Within r²SCAN+D3(BJ), ScAgTe<sub>2</sub> (space group No. 113) is found to have a formation energy from the elements of -0.93 eV atom⁻¹.
Within DFT (PBEsol), IrSbTe (space group No. 29) (remark: doubtful: two programs disagree under PBEsol) is found to have a formation energy from the elements of -0.44 eV atom⁻¹.